Calculated properties

| formula | symmetry | system | method | remark | result | expt. |
|---|---|---|---|---|---|---|
| Nb₂RuAl₃ | R3̄m, rhombohedral | - | r2SCAN | - | resistivity times mean free path, ρλ (along c) 13.70 10⁻¹⁶ Ω m² | - |
| MgSc₃Pt₂ | P4/mmm, tetragonal | - | WC | - | density of states within about 0.2 eV of the Fermi level 0.754 states/eV per atom | - |
| SrMgS₂O₈ | R3̄, rhombohedral | - | HISS | - | volume 12 Å³/atom | - |
| MgAgSe₂O₆ | C2/m, monoclinic | uniaxial strain ε = -1.2% along [100] | r2SCAN | - | lowest optical phonon at the zone centre (negative if imaginary) 100.0 cm⁻¹ | - |
| LuNi₄Ga | F4̄3m, cubic | - | PET-OMat-S (machine-learned potential) | without LO-TO splitting | highest zone-center phonon 345 cm-1 | - |
| Y2ScInN4 | P4/mmm | - | HSEsol | - | calculated smallest direct gap 0.785 eV | - |
| Sc₂TeSe | P6̄m2, hexagonal | - | PBEsol | - | elastic constant C13 70.05 GPa; elastic constant C33 135.9 GPa; elastic constant C44 73.05 GPa; Drude plasma energy (mean over directions) 2.986 eV; Drude plasma energy (in the basal plane) 2.858 eV; Drude plasma energy (along c) 3.225 eV | - |
| AgCuAl₄ | P4/mcc, tetragonal | in the unit cell of IrCuAl₄ | PBEsol | - | mean distance to the nearest neighbour 2.519 Å; mean distance from the Ag site to its 10 nearest neighbours 2.678 Å | - |
| LaYCu2Ga2 | P-3m1 | on the lattice of LaYCu2Si2 | rev-vdW-DF2 | - | calculated band gap 0.0 eV | - |
| AgZn₂InS₄ | I4̄2m, tetragonal | - | PBEsol | - | calculated smallest direct gap 0.978 eV | - |
| Cs2AsBr5 | I4mm | - | r2SCAN+D3(BJ) | - | static dielectric constant 7 | - |
| PbHg₃ZnS₅ | R3m, rhombohedral | in the unit cell of CdHg₃ZnS₅ | HSE12s+SOC | - | calculated band gap 1.1 eV | - |
| LaRh₂NiB | P4/mmm, tetragonal | - | r2SCAN-L | - | density of states within about 0.4 eV of the Fermi level 0.252 states/eV per atom | - |
| Ca2PdAu | Fm-3m | +0.5% biaxial strain in the (110) plane | MS2 | - | calculated band gap 0.0 eV | - |
| CaPdAl₆ | P4/mmm, tetragonal | -0.8% (001) biaxial strain | vdW-DF-cx | - | calculated band gap 0.0 eV | - |
| chalcopyrite zinc silicon phosphide | I4̄2d, tetragonal | - | r2SCAN | - | calculated band gap 1.6 eV | band gap = 2.2 eV (approximate value) |